DFT results

With hybrid DFT (HSE06), we obtain for RbCuO₂ in Cmcm an E_form of -0.94 eV per atom.
Calculations on a barite-type potassium fluoborate(100) slab (4.3-Å-thick slab) with hybrid DFT (HSE06) yield an E_vac − E_CBM of 0.97 eV.